First-principles data

Ga3Al2N2P3 in Cm, (010) surface plane, film thickness 3.6 Å / r2SCAN / electron affinity: 3.30 eV